[LDA] Hg₃Zn₅S₃Se₅ in P3m1, Ag_Hg defect (next to 4 S), site fraction 1/9 (remark: doubtful): net spin moment of the cell = 0.201 μB, largest spin moment on one atom = 0.038 μB
[PBEsol+D3] ZnAl₂Te₄ in P-42m, Ga_Zn defect, site fraction 1/4 (remark: doubtful): net spin moment of the cell = 0.001 μB, largest spin moment on one atom = 0.000 μB
[PBEsol] Lu₂Si₂O₇ in P4₁2₁2, neutral V_Si defect, supercell of 44 atoms: net spin moment of the cell = 2 μB, largest spin moment on one atom = 0.687 μB
[r²SCAN] Sr3CaO4 in Pm-3m, F substituting for O (next to 6 Sr), 1 in 16 (remark: doubtful: the moment doesn't fit the electron count, so bands are partly filled on this k-mesh): net spin moment of the cell = 0.769 μB, largest spin moment on one atom = 0.025 μB
[HSE06] TiMoSTe₃ in P3m1, Ta_Ti defect, site fraction 1/4 (remark: doubtful): net spin moment of the cell = 0.500 μB, largest spin moment on one atom = 0.108 μB
[B3LYP] In2GaAl5N8 in Cm, neutral N vacancy (site 6 of 8), 32-atom cell (remark: doubtful): net spin moment of the cell = 0.500 μB, largest spin moment on one atom = 0.026 μB
[r²SCAN] ilmenite CdSnO₃, Cu_Sn defect, site fraction 1/8: net spin moment of the cell = 1 μB, largest spin moment on one atom = 0.583 μB
[HSE06+D3(BJ)] 1T-PtS₂ in P-3m1, Bi_S defect, site fraction 1/18 (remark: doubtful): net spin moment of the cell = 0.000 μB, largest spin moment on one atom = 0.000 μB